Calculated properties

According to PBEsol on HSE06 geometries, a C atom occupying an O lattice site paired with a Si atom occupying a Hf lattice site (CO–SiHf) in ferroelectric orthorhombic HfO2 (charge +1, spin 1/2, on the O site with 4 Hf at a mean 2.18 Å, about C1 symmetry, nucleus: Hf with 7 O at 2.01 to 2.36 Å, 3.23 Å from the atom with the most spin) (remark: the electron may be partly the host's own; the isotropic part lacks core polarization) has a ¹⁷⁷Hf isotropic hyperfine parameter a_iso of 15.4 MHz and a ¹⁷⁷Hf dipolar HFC A_dip (A∥ = A_iso + 2A_dip) of 2.10 MHz.

According to r2SCAN+rVV10, an N atom (in a molecule with no bond to the surface; bonded to 3 C; accepting an H bond from O; one of 2 alike) of intact adsorbed tetramethylethylenediamine on (101)-oriented α-cristobalite SiO2 with a single-silanol surface concentration of 4.9 × 10¹⁴ cm⁻² (coverage 0.61 per nm²) has a shortest N–C bond of 1.46 Å, a longest N–C bond length of 1.47 Å, a hydrogen-bond distance to the H of the donor O–H group of 1.61 Å and a perpendicular height above the outermost heavy atom of the adsorbate-free substrate of 2.2 Å.